Calculated properties

formula, space group, system, functional, work function [eV]
FeNi6Pd2, C2/m, "(010)-oriented surface, 7.1 Å thick film", HSE03, 4.20
CCr2Sc2Si2, C2/m, "(100)-oriented surface, 12.7 Å thick film", LDA, 3.55